First-principles data

| Crystal | Symmetry | System | Theory | Remark | Result |
|---|---|---|---|---|---|
| gaseous Ta(O)Me2 | - | name: dimethyloxotantalum | G0W0@ωB97X-D3(BJ)//ωB97X-D3(BJ) | not checked against measurements | binding energy of occupied level 7 (counted from the highest, with levels of like energy grouped) 14.5 eV; binding energy of occupied level 8 (counted from the highest, with levels of like energy grouped) 22.1 eV; binding energy of occupied level 9 (counted from the highest, with levels of like energy grouped) 26.9 eV |
| gaseous WBr4I | - | - | ωB97M-V//ωB97X-D3(BJ) | - | ground-state spin multiplicity 2 |
| bulk W | Im-3m | etch reaction W(s) + 6 CO(g) → W(CO)6(g) | r²SCAN+rVV10 | not checked against measurements | overall reaction energy per atom removed -5.09 eV |
| amorphous In-Ga-Zn oxide (In:Ga:Zn = 4:1:1) | - | In atom (bonded to 6 O; 2.95 Å from the defect) at an O vacancy holding one H (charge -1; as H on metal; the missing O was bonded to 4 In; nearest metals In at 1.6 Å, In at 2.0 Å, In at 2.3 Å, In at 2.7 Å and In at 3.8 Å) | r²SCAN | not checked against measurements; a learned potential made the glass; it may ionize in a larger cell; metals trap two of the electrons, and in HSE06 such forms are almost never as stable as charge +1; without the cell's charged background, about 0.2 eV higher per unit of positive charge; with the core hole its sign may differ | initial-state In 1s binding-energy shift (relative to its element's mean in the defect-free film) -0.27 eV; initial-state In 1s binding-energy shift (relative to the same atom without the defect) 0.01 eV |
| amorphous In-Ga oxide (In:Ga = 1:5) | - | O atom (bonded to 1 In and 2 Ga; 3.57 Å from the defect) at an O vacancy (charge 0; the missing O was bonded to 1 In and 2 Ga; nearest metals Ga at 1.6 Å, Ga at 2.1 Å, In at 2.2 Å, Ga at 3.0 Å and Ga at 3.3 Å) | r²SCAN | not checked against measurements; a learned potential made the glass; with the core hole its sign may differ | initial-state O 1s binding-energy shift (relative to its element's mean in the defect-free film) -0.38 eV; initial-state O 1s binding-energy shift (relative to the same atom without the defect) -0.37 eV |
| amorphous oxide with a metal composition of In:Ga:Zn = 1:3:6 | - | O atom (bonded to 1 In, 1 Ga and 2 Zn; 3.93 Å from the defect) at interstitial H (charge -1; as a hydroxyl; nearest metals Zn at 2.5 Å, Zn at 2.6 Å, In at 2.7 Å, In at 2.8 Å and In at 3.1 Å) | r²SCAN | such values missed their lab check; a learned potential made the glass; metals trap two of the electrons, and in HSE06 such forms are almost never as stable as charge +1 | quadrupole coupling C_Q of ¹⁷O 2.46 MHz; field-gradient asymmetry η 0.81 |
| o-Hf0.5Zr0.5O2(100) on a-Al2O3 | - | Al atom (bonded to 5 O at 1.79 to 1.86 Å; 2.4 Å from the defect's centre; 0.8 Å into the amorphous Al2O3 from the interface) at an O vacancy (charge +2; at the interface) in a stack | HSE | one small model of the interface; the alloy is an ordered stand-in | intrinsic-atomic-orbital (IAO) charge of Al (ground state) 1.23 e |
| HfO2 in the tetragonal P42/nmc structure with Mg replacing 6.25% of the cations, charge-balanced by vacancies on 3.12% of the O sites | - | in-plane cell vectors of the polar phase's (111) plane scaled by 0% biaxial strain, own orientation of lowest energy, one special quasi-random Hf30Mg2O62 cell | GGA-PBEsol | the same calculation in r2SCAN+rVV10 missed its lab check; the tetragonal cell is distorted, and is tetragonal only on average | energy relative to the polar Pca21 film 15.3 meV per formula unit |
| SiO2/Si0.75Ge0.25(110) interface with the Si0.75Ge0.25 strained to Si | - | Si dangling bond (backed by three Si, a centre of the Pb family) near the interface, 0.7 Å into the Si0.75Ge0.25 from interface 2, total charge 0, reaction: Si-H + H2O → Si-OH + H2 | HSE | one path at one site in one model; the bonds that change differ from those named; the products have a lower arrangement; not checked against measurements | energy of the final state relative to the neutral passivated site alone and H2O in the gas 0.95 eV |
| dissociation of adsorbed CH3CH(CH2)NC(CH3)NCH(CH3)CH3 into adsorbed CH3CH(CH2)NC(CH2)NCH(CH3)CH3 and H on Ni/Si-terminated NiSi(010) (b < a < c setting) | - | - | optB88-vdW//rev-vdW-DF2 | not checked against measurements; the surface itself rearranges | reaction energy (each species adsorbed separately) -0.16 eV |
| GaN(10-10) from a bare start, with 4.1 N per nm² substituted, each by 3 Br | - | 0.99 nm² surface cell | HSE06//r²SCAN+rVV10 | a rebuilt layer, which a real surface needn't reach | shift of the vacuum level from the unmodified surface (against the potential deep in the slab) 1.31 eV |
| pristine platinum (111) substrate | - | C atom (bonded to 3 H and C) of intact adsorbed EtSH, adsorption density 0.94 nm⁻² | RPBE ΔSCF on r²SCAN+rVV10 geometries | not checked against measurements | core-level C 1s binding-energy shift (relative to C bonded to 3 H and C in gaseous EtSH, after adding the adsorbate-free surface's work function) -0.90 eV |